DFT results

Calculations on the (010) surface of Ta2O5 (Pmmn) (13.1 Å film) with PET-OMAD-S (machine-learned potential) (remark: doubtful) yield a surface energy σ of 0.8 J/m².

Calculations on a (110) slab of half-Heusler MgCuBi (film 11.2 angstroms in thickness) with optB88-vdW (remark: doubtful: it includes the strain energy of another functional's geometry) yield a surface energy σ of 0.7 J/m².